Sc₆SbP₃S₂ (space group C2/m) | r2SCAN | colour parameter L*: 64 | a* value: 1 | colour coordinate b*: -4 | chroma C*: 4
Zn₂Rh₃Ca (space group P6/mmm) | r2SCAN | colour parameter L*: 86 | a* value: -1 | colour coordinate b*: 7 | chroma C*: 7
Au₂Pd₆Sb (space group C2/m) | r2SCAN | colour parameter L*: 84 | a* value: 0.00 | colour coordinate b*: 7 | chroma C*: 7
Hf6MoSb2 (space group P-62m) | r2SCAN | colour parameter L*: 77 | a* value: 0.00 | colour coordinate b*: 1 | chroma C*: 1
SnY₂As (space group Cmcm) | r²SCAN+rVV10 | colour parameter L*: 69 | a* value: -1 | colour coordinate b*: -1 | chroma C*: 2
La6AuAs5 (space group C2/m) | r²SCAN+rVV10 | colour parameter L*: 68 | a* value: 3 | colour coordinate b*: 8 | chroma C*: 9
AgLa₄C (space group C2/c) | r2SCAN | colour parameter L*: 77 | a* value: -1 | colour coordinate b*: 5 | chroma C*: 5
RuMg₃Sc₂ (space group P4/mmm) | r2SCAN | colour parameter L*: 85 | a* value: 0.00 | colour coordinate b*: 5 | chroma C*: 5
Sc3MgCu2 (space group P4/mmm) | r2SCAN | colour parameter L*: 78 | a* value: -2 | colour coordinate b*: 15 | chroma C*: 15
Mn₅MoTa₆ (space group Cmmm) | r2SCAN | colour parameter L*: 82 | a* value: -1 | colour coordinate b*: -1 | chroma C*: 1
InPdRuZr (space group F-43m) | r2SCAN | colour parameter L*: 74 | a* value: -1 | colour coordinate b*: -2 | chroma C*: 2
SrNiIn (space group Pnma) | r2SCAN | colour parameter L*: 80 | a* value: -3 | colour coordinate b*: 4 | chroma C*: 5
Ca2Ni4Ge3As (space group P4mm) | r2SCAN | colour parameter L*: 68 | a* value: 4 | colour coordinate b*: -8 | chroma C*: 9
Sn₄AuAs₂ (space group P-1) | r²SCAN+rVV10 | colour parameter L*: 85 | a* value: 0.00 | colour coordinate b*: 2 | chroma C*: 2
Ga₂Ir₄FeMg (space group P4/mmm) | r2SCAN | colour parameter L*: 77 | a* value: -1 | colour coordinate b*: -1 | chroma C*: 1
LuAlB4 (space group Pbam) | r2SCAN | colour parameter L*: 74 | a* value: 2 | colour coordinate b*: 3 | chroma C*: 4
Ga₉Fe₂Sr (space group P6/mmm) | r2SCAN | colour parameter L*: 83 | a* value: -2 | colour coordinate b*: 2 | chroma C*: 3
Zr₃PSe₃ (space group P2₁/m) | r2SCAN | colour parameter L*: 68 | a* value: 0.00 | colour coordinate b*: 3 | chroma C*: 3
Y4MgZn2Al (space group R-3m) | r2SCAN | colour parameter L*: 78 | a* value: -2 | colour coordinate b*: 0.00 | chroma C*: 2
ZnAuRhMg (space group Pmmm) | r2SCAN | colour parameter L*: 76 | a* value: 1 | colour coordinate b*: 4 | chroma C*: 4
RhCaSb₂ (space group R3m) | r²SCAN+rVV10 | colour parameter L*: 72 | a* value: 2 | colour coordinate b*: -6 | chroma C*: 6
Ir₂NiYSi₂ (space group Imma) | r2SCAN | colour parameter L*: 75 | a* value: 3 | colour coordinate b*: 3 | chroma C*: 5
SnCu₄Y₂Ge₃ (space group P-4m2) | r2SCAN | colour parameter L*: 78 | a* value: 0.00 | colour coordinate b*: -2 | chroma C*: 2
Rh₂MnY (space group Fm-3m) | r2SCAN | colour parameter L*: 77 | a* value: 3 | colour coordinate b*: 6 | chroma C*: 6
AlRhCoMn (space group F-43m) | r2SCAN | colour parameter L*: 79 | a* value: -1 | colour coordinate b*: 3 | chroma C*: 3
Zn₂PdCa (space group Cmcm) | r2SCAN | colour parameter L*: 88 | a* value: -2 | colour coordinate b*: 8 | chroma C*: 8
CuLaSi (space group I4₁md) | r2SCAN | colour parameter L*: 72 | a* value: 1 | colour coordinate b*: 3 | chroma C*: 3
PtCo (space group C2/m) | r2SCAN | colour parameter L*: 85 | a* value: 0.00 | colour coordinate b*: 4 | chroma C*: 4
SnSc (space group Cmcm) | r2SCAN | colour parameter L*: 71 | a* value: 5 | colour coordinate b*: -4 | chroma C*: 6
FeAu (space group P4/mmm) | r2SCAN | colour parameter L*: 79 | a* value: 10 | colour coordinate b*: 11 | chroma C*: 14
InRh₂Mg₈ (space group C2/m) | r2SCAN | colour parameter L*: 87 | a* value: 1 | colour coordinate b*: 1 | chroma C*: 1
AgPd₆Zr (space group P4/mmm) | r2SCAN | colour parameter L*: 80 | a* value: -1 | colour coordinate b*: -3 | chroma C*: 3